At the r2SCAN level, LiTa12O12 [Pmm2] shows a magnetic moment of 0.0 μB per atom.